Computed values

compound & symmetry & functional & result \\
\hline
monoclinic SrMg₃GeN₄ & Cm & r²SCANh, of the electrons alone, at long wavelengths & linear birefringence 0.031; index of refraction 2.225 \\
orthorhombic BaCuSn₂ & Cmcm & LDA & calculated density 7.15 g/cm^3; decomposition energy ΔE_d (compound minus competing phases) -5 meV per atom; total DOS at the Fermi energy 0.45 per eV per atom \\
(100)-oriented chalcopyrite BeSnP₂ surface & - & r²SCAN+rVV10 & surface energy σ 1.14 J/m^2 \\
orthorhombic epsilon-gallium oxide & - & r²SCAN, for one domain at 0 K & abs(d_33) 4.6 pC/N \\